Computed values

[HSE06 on r²SCAN geometries] a-InGaZnO₄ cooled at a rate of 270 × 10¹² K/s, In atom (bonded to 5 O; 3.55 Å from the defect) at an O vacancy (charge 0; the missing O was bonded to 2 In and 1 Ga; nearest metals Ga at 1.6 Å, In at 1.7 Å, In at 2.5 Å, In at 3.5 Å and In at 3.5 Å) (remark: such values missed their lab check, which had only other elements; a learned potential made the glass): quadrupole coupling constant C_Q of ¹¹⁵In = 179 MHz
[r²SCAN+rVV10] α-cristobalite SiO₂(101) with an F coverage of 4.9 nm⁻², top Si atom (originally bonded to 3 O and 1 F) carrying 1 Br (the surface has 1 F fewer), 1.63 nm² supercell: Bader charge of the Si atom = 3.25 e, distance the Si atom is displaced outwards = 0.02 Å, shortest Si–surface bond length = 1.61 Å, remaining surface coordination of the Si atom, ligands excluded = 3
[r2SCAN] monoclinic HfO2 (space group P21/c), Sn on Hf's site next to interstitial F, charge -3 (remark: such values missed their lab check, which had only other elements): Hf 4f EB(defective) − EB(pristine) in the initial-state picture for an atom 2.7 Å from the defect centre = -0.58 eV, Hf 4f EB(defective) − EB(pristine) in the initial-state picture for an atom 3.2 Å from the defect centre = -0.36 eV, Hf 4f EB(defective) − EB(pristine) in the initial-state picture for an atom 3.8 Å from the defect centre = -0.45 eV
[r²SCAN+rVV10//rev-vdW-DF2] formation of surface-bound C₆H₆ and O from adsorbed cyclo[CH(O)CHCHCHCHCH] on Ru(0001) (remark: the same calculation in rev-vdW-DF2 missed its lab check): activation energy from the adsorbed reactant = 0.47 eV
[transition-state theory on RPBE-D3(0) on r²SCAN+rVV10 geometries] single Br atom on free-standing nanoporous graphene (one hexagon of six C atoms removed, 6 pore-edge atoms substituted by N) (remark: not checked against measurements; may not be converged; the atom probably desorbs more easily than it passes; rough, by a factor of ten or more; no tunnelling): log10 k (k in s⁻¹) for crossing the sheet's penetration barrier at 25 °C, starting from the landing site = -0.3, log10 k (k in s⁻¹) for crossing the sheet's penetration barrier at 400 °C, starting from the landing site = 6.6